Simulation summary

RPBE on r²SCAN geometries predicts that an Cu atom dissolved interstitially in amorphous TiN (relaxation started from the biggest holes in the network, averaged over sites) (remark: the same calculation in r2SCAN missed its lab check; a learned potential made the glass; single hops understate the barrier to diffusion) has a minimum single-hop barrier of 1.07 eV.

LAK on r²SCAN geometries predicts that MgZnO2 (Pmc2₁) containing 6.6×10²⁰ cm⁻³ Sb dopants on Zn sites (Sb occupancy of 3.12% of the Zn sites) (ordered (non-random) alloy, ordered array of neutral dopants, undoped-host r2SCAN cell, site point group Cs, SOC off) (remark: not checked against measurements; another form is close in energy, and other methods may prefer it; one dopant per cell can't show mixed charge states) has a free-electron count per dopant of 1.

PBEsol on HSE06 geometries gives Hg on Si's site in β-Si3N4 in P63/m (charge +1, spin 3/2, about C1 symmetry, nucleus: Hg with 4 N at 2.04 to 2.15 Å, part of the defect, 2.13 Å from the atom with the most spin) (remark: the ground state is unsure; the isotropic part lacks core polarization) an isotropic ¹⁹⁹Hg hyperfine coupling a of -242 MHz and an anisotropic ¹⁹⁹Hg hyperfine constant b (A∥ = a + 2b) of 6.96 MHz.

PBEsol + non-self-consistent spin-orbit coupling on rescaled r²SCAN geometries gives an unsupported (110) film with a thickness of 1.44 nm, made of ruthenium monosilicide (RuSi) in Pm-3m, cubic (at 300 K, for charge transport in the [1-10] direction in a slab of 7 atomic planes) (remark: not checked against measurements) a ballistic Landauer conductance per unit width at μ − EF = -0.2 eV of 9.73 G₀/nm, a ballistic Landauer conductance per unit width at μ − EF = -0.1 eV of 8.90 G₀/nm, a ballistic Landauer conductance per unit width at μ − EF = +0.1 eV of 7.24 G₀/nm and a ballistic Landauer conductance per unit width at μ − EF = +0.2 eV of 6.84 G₀/nm.

transition-state theory on RPBE//r²SCAN+rVV10 gives the reaction O-H* + O-Zr(NEtMe)3* → (O)2Zr(NEtMe)2* + HNEtMe (later ligand exchange; following O-H* + Zr(NEtMe)4 → O-Zr(NEtMe)3* + HNEtMe; the grafted Zr is bonded to one O and one OH of the surface) on hydroxyl-terminated hexagonal La2O3(0001) with a surface OH density of 10.0 nm⁻² (periodic surface cell, 1.20 nm²) (remark: r2SCAN+rVV10 missed its lab check on barriers) a common logarithm of the reaction rate constant over the barrier (s⁻¹) at T = 100 °C of 7.8, a common logarithm of the reaction rate constant over the barrier (s⁻¹) at T = 200 °C of 8.8, a common logarithm of the reaction rate constant over the barrier (s⁻¹) at T = 300 °C of 9.5 and a common logarithm of the reaction rate constant over the barrier (s⁻¹) at T = 400 °C of 10.0.

RPBE//r²SCAN+rVV10 gives the etch step *TiBr + HBr(g) → *TiBr-Br + H (on 1 O) (HBr splitting its H-Br bond; once the site has reacted with 1 HBr) on clean TiO2-terminated (001) surface of tetragonal SrTiO3 (1.21 nm^2 surface supercell) (remark: not checked against measurements; other bonds change too) a reaction energy from the separated reactants to the product of -1.07 eV.

HSE06 ΔSCF on r²SCAN+rVV10 geometries gives a Zr atom (in C4H11N2Zr; bonded to 2 N and C, and to 2 O of the surface) of the adsorbed product of the step O-Zr(NMe2)3* → O-Zr(NMe2)(NMeCH2)* + HNMe2 (earlier: Zr(NMe2)4 binds at O-H and loses NMe2 as HNMe2) on hydroxylated m-ZrO2(-111) at a bridging OH coverage of 4.5 nm⁻² (θ = 0.75 nm⁻²) (remark: not checked against measurements; the product may have lower forms; less sure for a transition metal in a compound) a Zr 3d5/2 core-level shift vs. Zr bonded to 4 N in gas-phase Zr(NMe2)4 of -0.25 eV.

RPBE//rev-vdW-DF2 predicts that CH3CCH on Rh(100) (remark: the same calculation in rev-vdW-DF2 missed its lab check) has a ΔE_ads (negative for stable adsorption) of -2.31 eV and an energy of formation from CH4(g) and H2(g) of 2.66 eV.